First-principles data

compound & symmetry & system & functional & calculated band gap [eV] \\
\hline
HfBe$_2$ & P6/mmm, No. 191 & +1.5% uniaxial strain parallel to [11$\bar{2}$0] & MS0 & 0.00 \\